DFT results

Compound  Case  Theory  Remark  Result
gas-phase reaction FeCpEt(CO)2 → FeCpEt(CO) + CO  -  r2SCAN-D4//PBE0-D3(BJ)  this method missed its lab check; a ground state's spin is unsure  BDE_298 159.6 kJ mol⁻¹
the gas-phase reaction Rh(iPr-amd)(C2H4)2 → Rh(C2H4)2 + iPr-amd  iPr-amd: N,N'-diisopropylacetamidinato  CCSD(T)//PBE0-D3(BJ)  not checked against measurements  BDE_298 343.2 kJ mol⁻¹
gas-phase reaction MoEt5 → MoEt4 + Et  -  ωB97M-V//PBE0-D3(BJ)  -  BDE_298 115.6 kJ mol⁻¹; ΔG (298 K, 1 bar) 48 kJ mol⁻¹; ΔG (500 K, 1 bar) 4 kJ mol⁻¹; ΔG (700 K, 1 bar) -38 kJ mol⁻¹
gas-phase reaction BHEt2 → BHEt + Et  -  PBE0-D3(BJ)  not checked against measurements  BDE_298 407.9 kJ mol⁻¹; entropy of reaction, ΔS_rxn (T = 298 K, P = 1 bar) 192 J/(mol K)
gas-phase reaction W(OtBu)5 → W(OtBu)4 + OtBu  -  ωB97M-V//PBE0-D3(BJ)  not checked against measurements  BDE_298 288.9 kJ mol⁻¹; ΔG (298 K, 1 bar) 221 kJ mol⁻¹; ΔG (500 K, 1 bar) 174 kJ mol⁻¹; ΔG (700 K, 1 bar) 129 kJ mol⁻¹
gas-phase reaction HfCp2Cl2 → HfCp2Cl + Cl  -  ωB97M-V//PBE0-D3(BJ)  not checked against measurements  BDE_298 452.6 kJ mol⁻¹; ΔG (298 K, 1 bar) 411 kJ mol⁻¹; ΔG (500 K, 1 bar) 383 kJ mol⁻¹; ΔG (700 K, 1 bar) 356 kJ mol⁻¹
gas-phase reaction GaBr3(OH2) → GaBr3 + H2O  -  r2SCAN-D4//PBE0-D3(BJ)  this method missed its lab check  BDE_298 73.2 kJ mol⁻¹
the gas-phase reaction AlMe2Br → AlMeBr + Me  -  PBE0-D3(BJ)  not checked against measurements  BDE_298 330.0 kJ mol⁻¹; entropy of reaction, ΔS_rxn (T = 298 K, P = 1 bar) 150 J/(mol K)